Computed values

We ran transition-state theory on HSE06-D3(BJ)//r2SCAN+rVV10 on the reaction Ru(dmbd)(CO)2* + H2 → Ru(dmbd)(CO)(H2)* + CO (with the co-reactant's H-H bond parted) on OH-terminated amorphous Al2O3 (7.2 groups/nm²) bearing Ru(dmbd)(CO)2* formed from Ru(dmbd)(CO)3 by CO elimination (1.11 nm² cell, gas at 10 Pa) (remark: not checked against measurements; one patch of a glass that a learned potential made; the slab has a lower form; with estimated vibrations) and found that its log10 of the surface reaction rate constant relative to the adsorbed state, k in s⁻¹, T = 250 °C is -6.3.